First-principles data

Formula & Case & Theory & Remark & Result \\
\hline
amorphous indium gallium zinc oxide with an atomic ratio of In:Ga:Zn = 1:2:1 & O atom (bonded to 2 Ga and 1 Zn; 3.86 Å from the defect) at interstitial H (charge -1; as a hydroxyl; nearest metals Ga at 2.4 Å, Ga at 2.4 Å, In at 2.8 Å, Ga at 2.9 Å and Ga at 3.0 Å) & DFT-r2SCAN & not checked against measurements; a learned potential made the glass; it may ionize in a larger cell; metals trap two of the electrons, and in HSE06 such forms are almost never as stable as charge +1; includes a lasting rearrangement of the glass; without the cell's charged background, about 0.2 eV higher per unit of positive charge; with the core hole its sign may differ & initial-state O 1s core-level binding energy shift relative to the O average in the defect-free film 0.32 eV; O 1s binding energy shift in the initial-state approximation, relative to the same atom without the defect 0.24 eV \\
amorphous indium gallium zinc oxide with an atomic ratio of In:Ga:Zn = 1:1:4 & O atom (bonded to 2 In and 2 Zn; 3.22 Å from the defect) at an O vacancy with one H 3.4 Å away (charge -1; as H on metal; the missing O was bonded to 1 Ga and 2 Zn; the metals nearest to the vacant site are Zn at 1.6 Å, Zn at 1.7 Å, Zn at 2.1 Å, Zn at 2.2 Å and Zn at 3.3 Å) & DFT-r2SCAN & not checked against measurements; a learned potential made the glass; it may ionize in a larger cell; metals trap two of the electrons, and in HSE06 such forms are almost never as stable as charge +1; includes a lasting rearrangement of the glass; without the cell's charged background, about 0.2 eV higher per unit of positive charge; with the core hole its sign may differ & initial-state O 1s core-level binding energy shift relative to the O average in the defect-free film -0.13 eV; O 1s binding energy shift in the initial-state approximation, relative to the same atom without the defect -0.06 eV \\
amorphous gallium zinc oxide with an atomic Ga:Zn ratio of 5:1 & O atom (bonded to 3 Ga; 3.38 Å from the defect) at interstitial H (charge -1; as a hydroxyl; nearest metals Zn at 2.5 Å, Ga at 2.5 Å, Zn at 2.6 Å, Ga at 2.8 Å and Ga at 3.0 Å) & DFT-r2SCAN & not checked against measurements; a learned potential made the glass; metals trap two of the electrons; without the cell's charged background, about 0.2 eV higher per unit of positive charge; with the core hole its sign may differ & initial-state O 1s core-level binding energy shift relative to the O average in the defect-free film -0.48 eV; O 1s binding energy shift in the initial-state approximation, relative to the same atom without the defect -0.49 eV \\
amorphous indium gallium zinc oxide with an atomic ratio of In:Ga:Zn = 1:4:1 & O atom (bonded to 1 In and 2 Ga; 3.23 Å from the defect) at interstitial H (charge -1; as a hydroxyl; nearest metals In at 2.4 Å, Ga at 2.5 Å, Ga at 2.7 Å, In at 2.8 Å and In at 2.8 Å) & DFT-r2SCAN & not checked against measurements; a learned potential made the glass; metals trap two of the electrons, and in HSE06 such forms are almost never as stable as charge +1; includes a lasting rearrangement of the glass; without the cell's charged background, about 0.2 eV higher per unit of positive charge; with the core hole its sign may differ & initial-state O 1s core-level binding energy shift relative to the O average in the defect-free film -0.09 eV; O 1s binding energy shift in the initial-state approximation, relative to the same atom without the defect -0.45 eV \\
amorphous indium gallium zinc oxide with an atomic ratio of In:Ga:Zn = 2:3:1 & O atom (bonded to 2 Ga and 2 Zn; to 1 In, 2 Ga and 1 Zn without the defect; 1.84 Å from the defect) at an O vacancy with one H 3.9 Å away (charge -1; as H on metal; the missing O was bonded to 1 In, 2 Ga and 1 Zn; the metals nearest to the vacant site are Zn at 1.5 Å, Ga at 1.8 Å, Ga at 2.1 Å, Zn at 2.6 Å and In at 3.6 Å) & DFT-r2SCAN & not checked against measurements; a learned potential made the glass; metals trap two of the electrons, and in HSE06 such forms are almost never as stable as charge +1; without the cell's charged background, about 0.2 eV higher per unit of positive charge; with the core hole its sign may differ & initial-state O 1s core-level binding energy shift relative to the O average in the defect-free film 0.10 eV; O 1s binding energy shift in the initial-state approximation, relative to the same atom without the defect 0.01 eV \\
amorphous indium gallium zinc oxide with an atomic ratio of In:Ga:Zn = 1:3:6 & O atom (bonded to 1 In, 1 Ga and 2 Zn; to 1 In, 1 Ga and 1 Zn without the defect; 2.98 Å from the defect) at an O vacancy (charge +2; the missing O was bonded to 1 Ga and 2 Zn; nearest metals Zn at 2.3 Å, Zn at 2.4 Å, Zn at 2.9 Å, Ga at 3.0 Å and Ga at 3.1 Å) & DFT-r2SCAN & not checked against measurements; a learned potential made the glass; includes a lasting rearrangement of the glass; without the cell's charged background, about 0.2 eV higher per unit of positive charge; with the core hole its sign may differ & initial-state O 1s core-level binding energy shift relative to the O average in the defect-free film 0.33 eV; O 1s binding energy shift in the initial-state approximation, relative to the same atom without the defect 0.57 eV \\
amorphous indium gallium oxide with an atomic In:Ga ratio of 1:2 & O atom (bonded to 2 In and 2 Ga; 2.58 Å from the defect) at an O vacancy (charge +2; the missing O was bonded to 1 In and 2 Ga; nearest metals Ga at 2.1 Å, Ga at 2.2 Å, In at 2.9 Å, In at 3.3 Å and Ga at 3.4 Å) & DFT-r2SCAN & not checked against measurements; a learned potential made the glass; without the cell's charged background, about 0.2 eV higher per unit of positive charge; with the core hole its sign may differ & initial-state O 1s core-level binding energy shift relative to the O average in the defect-free film 0.41 eV; O 1s binding energy shift in the initial-state approximation, relative to the same atom without the defect 0.28 eV \\
amorphous indium gallium zinc oxide with an atomic ratio of In:Ga:Zn = 2:1:3 & O atom (bonded to 1 In, 1 Ga and 2 Zn; 3.19 Å from the defect) at an O vacancy holding one H (charge -1; as H on metal; the missing O was bonded to 1 In and 3 Zn; nearest metals Zn at 2.0 Å, Zn at 2.2 Å, In at 2.2 Å, Zn at 2.4 Å and Zn at 3.2 Å) & DFT-r2SCAN & not checked against measurements; a learned potential made the glass; it may ionize in a larger cell; metals trap two of the electrons, and in HSE06 such forms are almost never as stable as charge +1; without the cell's charged background, about 0.2 eV higher per unit of positive charge; with the core hole its sign may differ & initial-state O 1s core-level binding energy shift relative to the O average in the defect-free film -0.69 eV; O 1s binding energy shift in the initial-state approximation, relative to the same atom without the defect 0.00 eV \\
amorphous indium gallium zinc oxide with an atomic ratio of In:Ga:Zn = 10:1:1 & O atom (bonded to 4 In; 3.26 Å from the defect) at interstitial H (charge +1; as a hydroxyl; nearest metals In at 2.5 Å, In at 2.6 Å, In at 2.6 Å, In at 2.8 Å and In at 3.1 Å) & DFT-r2SCAN & not checked against measurements; a learned potential made the glass; includes a lasting rearrangement of the glass; without the cell's charged background, about 0.2 eV higher per unit of positive charge; with the core hole its sign may differ & initial-state O 1s core-level binding energy shift relative to the O average in the defect-free film -0.29 eV; O 1s binding energy shift in the initial-state approximation, relative to the same atom without the defect 0.13 eV \\
amorphous indium gallium zinc oxide with an atomic ratio of In:Ga:Zn = 3:2:1 & O atom (bonded to 2 In and 1 Ga; 1.54 Å from the defect) at interstitial H (charge -1; as a hydroxyl; nearest metals Ga at 2.4 Å, Ga at 2.5 Å, Zn at 2.5 Å, In at 2.7 Å and In at 2.7 Å) & DFT-r2SCAN & not checked against measurements; a learned potential made the glass; it may ionize in a larger cell; metals trap two of the electrons, and in HSE06 such forms are almost never as stable as charge +1; without the cell's charged background, about 0.2 eV higher per unit of positive charge; with the core hole its sign may differ & initial-state O 1s core-level binding energy shift relative to the O average in the defect-free film -0.19 eV; O 1s binding energy shift in the initial-state approximation, relative to the same atom without the defect 0.18 eV \\
amorphous indium zinc oxide with an atomic In:Zn ratio of 1:5 & O atom (bonded to 1 In and 3 Zn; 3.41 Å from the defect) at an O vacancy holding one H (charge +1; as H on metal; the missing O was bonded to 1 In and 3 Zn; nearest metals Zn at 2.1 Å, Zn at 2.2 Å, Zn at 2.4 Å, In at 2.4 Å and Zn at 3.1 Å) & DFT-r2SCAN & not checked against measurements; a learned potential made the glass; without the cell's charged background, about 0.2 eV higher per unit of positive charge; with the core hole its sign may differ & initial-state O 1s core-level binding energy shift relative to the O average in the defect-free film 0.06 eV; O 1s binding energy shift in the initial-state approximation, relative to the same atom without the defect -0.15 eV \\
amorphous gallium zinc oxide with an atomic Ga:Zn ratio of 1:1 & O atom (bonded to 1 Ga and 2 Zn; 3.28 Å from the defect) at interstitial H (charge -1; as a hydroxyl; nearest metals Zn at 2.5 Å, Ga at 2.5 Å, Zn at 2.5 Å, Ga at 2.6 Å and Ga at 3.0 Å) & DFT-r2SCAN & not checked against measurements; a learned potential made the glass; metals trap two of the electrons; includes a lasting rearrangement of the glass; without the cell's charged background, about 0.2 eV higher per unit of positive charge; with the core hole its sign may differ & initial-state O 1s core-level binding energy shift relative to the O average in the defect-free film -0.29 eV; O 1s binding energy shift in the initial-state approximation, relative to the same atom without the defect 0.18 eV \\
amorphous indium gallium oxide with an atomic In:Ga ratio of 1:1 & O atom (bonded to 3 Ga; 3.34 Å from the defect) at an O vacancy (charge 0; the missing O was bonded to 1 In and 2 Ga; nearest metals In at 1.3 Å, Ga at 1.6 Å, In at 3.5 Å, Ga at 3.5 Å and Ga at 3.5 Å) & DFT-r2SCAN & not checked against measurements; a learned potential made the glass; includes a lasting rearrangement of the glass; with the core hole its sign may differ & initial-state O 1s core-level binding energy shift relative to the O average in the defect-free film 0.42 eV; O 1s binding energy shift in the initial-state approximation, relative to the same atom without the defect 0.03 eV \\
amorphous indium gallium zinc oxide with an atomic ratio of In:Ga:Zn = 1:3:2 & interstitial H (charge -1; with two electrons trapped on metals) & DFT-r2SCAN & not checked against measurements; a learned potential made the glass; without the cell's charged background, about 0.2 eV higher per unit of positive charge; with the core hole its sign may differ; some sites may ionize in a larger cell; some sites include a lasting rearrangement of the glass; most sites are probably less stable than at charge +1 & site-averaged initial-state chemical shift of the O 1s binding energy (mean for O up to 4 Å from the defect, OH groups excluded, relative to their own defect-free values, 33 defect sites) -0.05 eV; lowest of 33 per-site averages of the initial-state O 1s XPS binding energy shift for non-hydroxyl oxygen within 4 Å of the defect, with respect to the same atoms in its absence -0.24 eV; initial-state O 1s core-level shift (CLS) in binding energy, averaged over non-OH O within a 4 Å radius of the defect versus the same atoms in the pristine host, highest among 33 defect sites 0.16 eV \\
amorphous indium gallium zinc oxide with an atomic ratio of In:Ga:Zn = 5:1:6 & O atom (bonded to 1 In and 2 Zn; 3.46 Å from the defect) at an O vacancy with one H 2.7 Å away (charge -1; as H on metal; the missing O was bonded to 2 In and 2 Zn; the metals nearest to the vacant site are In at 1.7 Å, Zn at 1.9 Å, In at 2.0 Å, Zn at 2.7 Å and Ga at 3.6 Å) & DFT-r2SCAN & not checked against measurements; a learned potential made the glass; it may ionize in a larger cell; metals trap two of the electrons, and in HSE06 such forms are almost never as stable as charge +1; without the cell's charged background, about 0.2 eV higher per unit of positive charge; with the core hole its sign may differ & initial-state O 1s core-level binding energy shift relative to the O average in the defect-free film -0.57 eV; O 1s binding energy shift in the initial-state approximation, relative to the same atom without the defect -0.13 eV \\
amorphous Ga-Zn oxide (Ga:Zn = 2:1) & O atom (bonded to 2 Ga and 1 Zn; 3.90 Å from the defect) at an O vacancy holding one H (charge -1; as H on metal; the missing O was bonded to 2 Ga and 2 Zn; nearest metals Ga at 1.8 Å, Zn at 2.1 Å, Zn at 2.1 Å, Ga at 2.4 Å and Ga at 3.3 Å) & DFT-r2SCAN & not checked against measurements; a learned potential made the glass; metals trap two of the electrons; includes a lasting rearrangement of the glass; without the cell's charged background, about 0.2 eV higher per unit of positive charge; with the core hole its sign may differ & initial-state O 1s core-level binding energy shift relative to the O average in the defect-free film -0.28 eV; O 1s binding energy shift in the initial-state approximation, relative to the same atom without the defect 0.27 eV \\